Computed values

formula & symmetry & system & functional & result \\
\hline
SnHfF6 & Fm-3m, cubic & anion: F & r²SCAN0 & ΔE_hydrolysis (to HF) 0.31 eV per H₂O \\
AlPdBa2 & R3m, rhombohedral & - & r²SCAN+rVV10 & rigidity modulus 3 GPa; Young's modulus of elasticity 7 GPa \\